Computed values

When a neutral antimony self-interstitial in Sc₁₀Ga₃Sb₃ [P6̄2m] (32 atoms/cell) is calculated with r2SCAN meta-GGA, the density of states N(E) averaged over approximately EF ± 0.4 eV is 0.762 states/eV per atom.